Simulation summary

Compound	System	Functional	Remark	Result
AlN(10-10) fully covered with Al-OH and N-H groups (one OH per top Al, one H per top N)	W atom (in F6W; bonded to 6 F, and to O of the surface) of reacted WF6 (turned into F6OW (with O from the slab, on Al)), coverage = 1.08/nm2	r²SCAN on r²SCAN+rVV10 geometries	the surface is metastable, as it has a lower form; other products may be lower	ground-state Bader charge of W 3.24 e
4H-SiC(000-1), with one H on each top C atom, after adsorbing 3.1 HCl per nm²	reaction HCl(g) → HCl(surface, split or whole), 0.98 nm² cell	rev-vdW-DF2//r²SCAN+rVV10	r2SCAN+rVV10 missed its lab check on metals; a rebuilt layer, which a real surface needn't reach; on the hexagonally stacked one of this polytype's two terraces	average reaction energy from zero to this coverage -0.64 eV; mean ΔE_rxn from 2.0 nm⁻² up to this coverage -1.11 eV
bare Ni(111) surface	Mo atom (in ClMoO2; bonded to 2 O and Cl, and to Ni of the surface) of the adsorbed product of the step MoO2Cl2 → MoO2Cl* + Cl*, coverage = 1.20/nm2	PBEsol ΔSCF on r²SCAN+rVV10 geometries	its lab check passed, but had no case like this; its calibration, in a metal, may not carry over; the product may have lower forms; less sure for a transition metal in a compound	Mo 3d5/2 core-level binding energy (CLBE, Fermi-level reference, aligned to one measured peak) 229.33 eV
La2Hf2O7 glass	reaction Hf-O + H2O → Hf-OH + H-O of one molecule with one Hf-O bond, at one typical bond	PBE0-D3(BJ) on r²SCAN+rVV10 geometries	the same calculation in r2SCAN+rVV10 missed its lab check on reaction energies; a learned potential made the glass; the search is unsure in glasses with a metal; many such bonds gave no path; the energy may include a settling of the glass	reaction energy relative to the gas-phase molecule and the pristine glass (negative = exothermic) -0.64 eV
surface reaction ScCl3(ads) → ScCl2(ads) + Cl(ads) on Al/Sc-terminated Al3Sc(111) initially covered with CH3CH(CH2)CH3 at 3.4 per nm²	lateral cell area: 1.16 nm²	rev-vdW-DF2	this method missed its lab check on clean surfaces' barriers; the saddle has no imaginary mode on a rigid slab; the layer rearranges into a higher form than its reference, and a lower one may exist	transition-state energy referenced to the vapor-phase reactant -0.80 eV; transition-state energy relative to that on the clean surface, both referenced to the gas phase 1.48 eV
bare In0.5Ga0.5As(110)	etch step Cl2(g) → Cl (on 1 As) + Cl (on 1 Ga) (Cl2 breaking its Cl-Cl bond), 1.46 nm² cell	r²SCAN+rVV10	not checked against measurements; the alloy is an ordered stand-in	activation energy relative to the start of the reaction path 0.03 eV; energy of the transition state with respect to the infinitely separated reactants -0.67 eV; energy barrier for the reverse reaction 2.22 eV
OH-Si(111) (every atop Si site bearing one OH)	etch step (*Si)3Si(OH) + HF(g) + H2O(g) → (*Si)3SiF + H2O(g) + H2O(g) (HF replacing OH, with H2O as the proton's relay), 1.15 nm² slab model	transition-state theory on HSE06-D3(BJ)//r²SCAN+rVV10 with a CCSD(T) cluster correction	r2SCAN+rVV10 missed its lab check on barriers; a higher saddle may lie on the way; the products lie above the transition state	log10 of the rate constant in s⁻¹ for reaction from the adsorbed state at 25 °C -5.8; log10 of the rate constant in s⁻¹ for reaction from the adsorbed state at 250 °C 2.2; log10 of the rate constant in s⁻¹ for reaction from the adsorbed state at 600 °C 6.4
hydroxylated (001) face of anatase-phase TiO2 bearing 4.7 terminal OH groups per square nanometer	surface Ti atom (bonded to 6 O; 1.5 Å below the adsorbate-free surface's top heavy atom) beside intact adsorbed ClF3, coverage = 0.78/nm2	HSE06 ΔSCF on r²SCAN+rVV10 geometries	its lab check passed, but had no case like this; the real surface's full reconstruction is left out; partly dissociated, with a bond stretched by over 18%; its calibration, in a metal, may not carry over; less sure for a transition metal in a compound	BE(Ti 2p3/2) relative to E_vac of the surface prior to adsorption (single-line experimental calibration) 463.73 eV